Calculated properties

the gas-phase abstraction Ru(MeCp)2 + OH → Ru(cyclo[C(CH2)CHCHCHCH])(MeCp) + H2O; ωB97X-D3(BJ); reacting C-H bond length in reactant 1 1.10 Å; Mayer bond order (MBO) of the reactive C–H bond in the first reactant 0.96; q$_{Hirshfeld}$(Ru) in the first reactant 0.30 e; partial charge on the reacting carbon atom of the first reactant (Hirshfeld) -0.11 e
P incorporated on an interfacial Sc lattice site in a commensurate Al$_3$Sc(111)/Ru(0001) heterostructure, 0.87 nm² of interface per solute atom, supercell with 3:13 surface cells, rotation angle 16.1°, in-plane strains in Ru of 2.7% and 2.7%; r2SCAN meta-GGA (remark: not checked against measurements; an idealized interface, with no sites tried inside the Ru; the conductor would break within itself first); segregation energy to the Ru free surface created by fracture, relative to a substitutional solute in bulk Al$_3$Sc (negative if bound) -2.75 eV
non-crystalline Al$_2$O$_3$ layer over a non-crystalline InGaZnO$_4$ underlayer, Al atom (bonded to 3 O at 1.72 to 1.87 Å and 1 N at 1.82 Å; bonded to the added N; 2.0 Å into the amorphous Al2O3 from the interface) at an O vacancy with added N (charge -1; 1.8 Å into the amorphous Al2O3 from the interface) in a stack; PBEsol ΔSCF on HSE06 geometries (remark: atoms' shifts narrowly missed their lab check; one small model of the interface; the frozen core made Al's shifts 12% off in test molecules); Al 2p core-level shift with respect to the mean binding energy in the interior of a-Al$_2$O$_3$ without the defect -1.11 eV; Al 2p ΔBE (initial-state part, ref. mean BE inside a-Al$_2$O$_3$ without the defect) -0.95 eV; final-state contribution to the Al 2p core-level shift relative to the mean line inside defect-free amorphous Al$_2$O$_3$ -0.16 eV
Y$_3$Al$_5$O$_{12}$ garnet, Gd atom occupying an Al lattice site (Gd$_\text{Al}$), Wyckoff site 16a, coordination number 6 with O ligands, mean distance 1.92 Å, each chemical potential equal to the energy per atom of the pure element; HSE06 hybrid DFT (remark: the guest's 4f shell is frozen; not checked against measurements); E$_{form}$ (E$_F$ at midgap) 0.56 eV; preferred defect charge q with the electron chemical potential at mid-gap 0.00 e; E$_f$(q = 0, E$_F$ = E$_{VBM}$) 0.56 eV